crystal; symmetry; system; method; remark; result
tetragonal MoRu3V2; P4/mmm, no. 123; (110) facet, 8.2 Å thick film; PBEsol; -; "mean nearest-neighbour (NN) spacing 2.474 angstrom; geometric slab thickness excluding atomic radii 6.454 angstrom; minimum nearest-neighbour distance 2.342 angstrom"
cubic BIn3N4; P-43m, no. 215; -; PBEsol; -; DOS within ~0.4 eV of E_F 0.080 states/eV per atom
orthorhombic Fe5NiPt4; Pmmm, no. 47; -; PET-OMat-S (machine-learned potential); -; lowest zone-centre optic mode frequency (negative when imaginary) 48.04 1/cm
monoclinic Pt2SSe5V; Cm, no. 8; -; r2SCAN+D3(BJ); -; cell volume per atom 20.8 Å3/atom
monoclinic KSe4SiY; P21, no. 4; -; LDA; -; calculated bandgap energy 2.21 eV
Sr8Te3Se3; C2/m; -; SOGGA11; doubtful: it includes the strain energy of another functional's geometry; formation energy referenced to the R-3m phases of Sr4Te3 and Sr4Se3 19.99 meV atom⁻¹
orthorhombic Ba2CaS3; Immm, no. 71; (100) facet, 8.6 Å thick film; HLE17; -; IP 4.98 eV
Ca3Cu2O4Br2; I4/mmm; -; r2SCAN; -; DOS within ~0.4 eV of E_F 0.135 states/eV per atom
Bi3InSb2Te9; -; neutral Te vacancy (site 7 of 9) in a sheet, cell size N_atoms = 30; HSE06; -; conduction band minimum below the vacuum level 4.39 eV
tetragonal AgNa2O4P; I-42m, no. 121; (100) facet, 7.2 Å thick film; HSE06; -; IP 5.10 eV
trigonal AgBi2Ni; P-3m1, no. 164; (10-10) facet, 11.1 Å thick film; HSE06; -; workfunction 4.14 eV
trigonal Rb2S4ScY; P-3m1, no. 164; -; PBEsol; -; cell volume per atom 24.9 Å3/atom